Calculated properties

Calculations on cubic BNbO$_{4}$ (space group F-43m, cubic) (+2% biaxial strain in the (001) plane) with r2SCAN meta-GGA yield an energy relative to the unstrained cell of 5.437 meV/atom and a mean in-plane stress, positive in tension of 2.389 GPa. With PBEsol+D3(BJ), we obtain for trigonal InAl$_{2}$NAs$_{2}$ (space group P3m1, trigonal) (+3% biaxial strain in the (0001) plane, other dimensions held) an energy relative to the unstrained cell of 21.16 meV/atom and a mean in-plane stress, positive in tension of 5.424 GPa. Calculations on orthorhombic indium monosulfide (InS) (space group Pnnm, orthorhombic) (+0.5% biaxial strain in the (100) plane) with r2SCAN meta-GGA yield an energy relative to the unstrained cell of 0.240 meV/atom and a mean in-plane stress, positive in tension of 0.278 GPa. Calculations on monoclinic tricalcium tungstate (Ca$_{3}$WO$_{6}$) (space group C2/m, monoclinic) (+1.5% uniaxial strain along [100]) with PET-MAD-S 1.6+D3(BJ) (machine-learned potential) yield an energy relative to the unstrained cell of 1.782 meV/atom and a uniaxial stress, positive in tension of 2.939 GPa. With PET-OMat-S (machine-learned potential), we obtain for Al2PAs (space group R-3m) (+2.4% biaxial strain in the (0001) plane) an energy relative to the unstrained cell of 9.850 meV/atom and a mean in-plane stress, positive in tension of 3.702 GPa. Calculations on rhombohedral ordered Cd$_{0.5}$Zn$_{0.5}$In$_{2}$O$_{4}$ (space group R3m, rhombohedral) (+0.8% biaxial strain in the (0001) plane) with AM05 yield an energy relative to the unstrained cell of 1.288 meV/atom and a mean in-plane stress, positive in tension of 1.879 GPa. With DFT (PBEsol), we obtain for trigonal ZrSiC$_{2}$ (space group P3m1, trigonal) (+2.4% biaxial strain in the (0001) plane, other dimensions held) an energy relative to the unstrained cell of 16.00 meV/atom and a mean in-plane stress, positive in tension of 7.993 GPa. Calculations on orthorhombic YPd (space group Cmcm, orthorhombic) (+2.4% uniaxial strain along [010]) with vdW-DF (remark: doubtful) yield an energy relative to the unstrained cell of 3.211 meV/atom. With rVV10, we obtain for rhombohedral Bi$_{3}$AsSe$_{6}$ (space group R3m, rhombohedral) (+2% biaxial strain in the (0001) plane, other dimensions held) an energy relative to the unstrained cell of 7.453 meV/atom and a mean in-plane stress, positive in tension of 2.013 GPa. With r2SCAN+D3(BJ), we obtain for Sr2PtH4 (space group I4/mmm) (-2% biaxial strain in the (001) plane) an energy relative to the unstrained cell of 3.773 meV/atom and a mean in-plane stress, positive in tension of -2.169 GPa. With DFT (PBEsol), we obtain for CaTiF6 (space group Fm-3m) (+1% uniaxial strain along [110]) an energy relative to the unstrained cell of 0.189 meV/atom and a uniaxial stress, positive in tension of 0.350 GPa. With r2SCAN+D3(BJ)-ATM, we obtain for monoclinic zinc molybdate (ZnMoO$_{4}$) (space group P2/c, monoclinic) (+1.5% uniaxial strain along [001]) an energy relative to the unstrained cell of 1.507 meV/atom and a uniaxial stress, positive in tension of 2.990 GPa.